According to GGA-PBE, a substitutional Ru impurity at the Ti site (site 2 of 2) in BaSr2Ti3O9 (P-3m1, No. 164) (1 out of 6) (remark: doubtful: it includes the strain energy of another functional's geometry) has a substitutional energy of 6.76 eV.
According to GGA-PBEsol, Ga substituting for Al (site 2 of 2) in In4Al2N5P (Cm) (1 in 4) has a substitutional energy of 1.37 eV.
At the GGA-PBE level, a substitutional As impurity at the S site in Li5CuO2S (P4/mmm, No. 123) (1 out of 4) shows a substitutional energy of 3.11 eV.
At the GGA-PBEsol level, Ga substituting for Ge (site 3 of 3) in Ge3Si3N8 (Pm) (1 in 6) shows a substitutional energy of 1.08 eV.
At the GGA-PBEsol level, Br substituting for Se (next to 1 Mg and 3 Zn) in MgZnSe2 (P3m1) (under -0.8% of biaxial strain in the (0001) plane, 1 in 18) shows a substitutional energy of 1.21 eV.
According to PET-OMat-S (machine-learned potential), Pt substituting for Co in CoNiSi2 (Pmmm) (under -3.6% of biaxial strain in the (100) plane, 1 in 8) has a substitutional energy of 0.94 eV.
According to GGA-PBEsol, Cl substituting for O (4-fold site) in AgCu7O4 (P2/m) (1 in 8) has a substitutional energy of 1.90 eV.
At the r²SCAN level, a substitutional As impurity at the S site (next to 1 Be and 3 Zn) in Mg2BeZn2S5 (R3m, No. 160) (1 out of 20) (remark: doubtful: it includes the strain energy of another functional's geometry) shows a substitutional energy of 2.91 eV.
According to PW91, In substituting for Zr in Sn2ZrTiO6 (R3m) (1 in 4) (remark: doubtful: it includes the strain energy of another functional's geometry) has a substitutional energy of 6.89 eV.
According to LDA, a substitutional As impurity at the Ge site (2-fold site) in SnSi3C2Ge2 (Pmm2, No. 25) (+3% biaxial strain in the (001) plane (indexed on the ordered cell), 1 in 8) has a substitutional energy of -0.23 eV.
At the MACE-MPA-0+D3(BJ) (machine-learned potential) level, a substitutional Mg impurity at the Ga site in GaBP2 (P3m1, No. 156) (1 out of 9) shows a substitutional energy of 0.34 eV.
At the GGA-PBE level, a substitutional I impurity at the Se site in Cd2SeTe (R3m, No. 160) (1 out of 7) shows a substitutional energy of 0.67 eV.
At the r2SCAN+rVV10 level, a substitutional Cd impurity at the Sb site (site 3 of 4) in Ge2Sb4SeTe7 (P1, No. 1) (1 out of 8) shows a substitutional energy of -0.55 eV.
According to LDA, a substitutional B atom in hcp elemental silver (P6_3/mmc, No. 194) (1 out of 36) (remark: doubtful: it includes the strain energy of another functional's geometry) has a substitutional energy of 2.98 eV.
According to SevenNet-l3i5+D3(BJ) (machine-learned potential), a substitutional P impurity at the O site (site 3 of 4) in LuScSi2O7 (C2, No. 5) (1 out of 21) has a substitutional energy of 6.98 eV.
According to r2SCAN+rVV10, a substitutional Bi impurity at the Pt site in PtSSe (P-3m1, No. 164) (1 out of 8) (remark: doubtful: it includes the strain energy of another functional's geometry) has a substitutional energy of 1.46 eV.
At the r2SCAN+rVV10 level, Ti substituting for Sb (site 1 of 2) in GeSb2S4 (R3m) (1 in 8) (remark: doubtful: it includes the strain energy of another functional's geometry) shows a substitutional energy of -3.01 eV.
According to r2SCAN+rVV10, a substitutional Cd impurity at the Ga site in Zr3Nb2Ga3 (P6_3/mcm, No. 193) (1 out of 12) (remark: doubtful: it includes the strain energy of another functional's geometry) has a substitutional energy of 2.06 eV.
At the GGA-PBE level, a substitutional In impurity at the Zr site in HfZrSe3Te (Pm, No. 6) (1 out of 4) (remark: doubtful: it includes the strain energy of another functional's geometry) shows a substitutional energy of 3.27 eV.
At the r2SCAN+SOC level, a substitutional As impurity at the Sn site (next to 4 Hf, 4 Ni and 2 Ti) in HfTiNi2Sn2 (Pmn2_1, No. 31) (1 out of 8) (remark: doubtful: it includes the strain energy of another functional's geometry) shows a substitutional energy of -0.24 eV.
At the GGA-PBE level, a substitutional As impurity at the Si site (next to 2 Ge, 3 Si, 2 V and 3 W) in VW2Ge3Si3 (Cm, No. 8) (1 out of 9) (remark: doubtful: it includes the strain energy of another functional's geometry) shows a substitutional energy of 0.60 eV.
At the GGA-PBEsol level, a substitutional Pb impurity at the Sc site in YSc2InN4 (I4/mmm, No. 139) (1 out of 8) shows a substitutional energy of 6.28 eV.
According to PBE+D3, a substitutional Zn impurity at the Ga site (site 1 of 2) in InGa2As3 (P2_1, No. 4) (1 out of 8) (remark: doubtful: it includes the strain energy of another functional's geometry) has a substitutional energy of 0.50 eV.
At the SevenNet-l3i5 (machine-learned potential) level, a substitutional Sc impurity at the La site (site 2 of 2) in cubic lanthanum(III) oxide (Ia-3, No. 206) (1 out of 16) shows a substitutional energy of 0.60 eV.
According to r²SCAN, a substitutional P impurity at the S site (site 5 of 5) in Zn6S5Se (P3m1, No. 156) (1 out of 20) has a substitutional energy of 2.56 eV.
According to PET-OMat-S (machine-learned potential), a substitutional In impurity at the Zr site in ZrWS4 (P-6m2, No. 187) (1 out of 4) (remark: doubtful: it includes the strain energy of another functional's geometry) has a substitutional energy of 3.98 eV.
At the PET-OMAD-S (machine-learned potential) level, a substitutional B impurity at the C site (site 5 of 5) in TaSi4C5 (P3m1, No. 156) (1 out of 20) shows a substitutional energy of 1.05 eV.
According to GGA-PBE, a substitutional Ge impurity at the P site in NaSnP (Cmc2_1, No. 36) (+1% biaxial strain in the (10-10) plane (indexed on the ordered cell), 1 in 8) has a substitutional energy of 1.22 eV.
At the MACE-MPA-0 (machine-learned potential) level, a substitutional Sb impurity at the N site (next to 5 Sc) in Sc3GaN4 (Pm, No. 6) (1 out of 16) (remark: doubtful) shows a substitutional energy of 5.79 eV.
According to r²SCAN, a substitutional N impurity at the C site (next to 3 Si and 1 Ta) in TaWSi2C4 (P3m1, No. 156) (1 out of 16) has a substitutional energy of -1.43 eV.
At the r²SCAN level, a substitutional Ag impurity at the Hg site in SrHg (Pm-3m, No. 221) (1 out of 16) shows a substitutional energy of 0.72 eV.
At the r²SCAN level, a substitutional In impurity at the Ir site in IrPt7 (Cmmm, No. 65) (1 out of 4) (remark: doubtful: it includes the strain energy of another functional's geometry) shows a substitutional energy of -1.86 eV.